At the GGA-PBEsol level, the (11-20) surface of AuCoS2 in R-3m (10.0 Å film) shows a VBM depth below vacuum of 5.49 eV.